DFT results

formula & symmetry & system & functional & static dielectric constant \\
\hline
AlGa2PAs2 & I-4m2, no. 119 & +3% [100] uniaxial strain, lateral dimensions fixed & r2SCAN meta-GGA & 12 \\
Cs2Na2MgZnO4 & C2, no. 5 & - & r2SCAN meta-GGA & 11 \\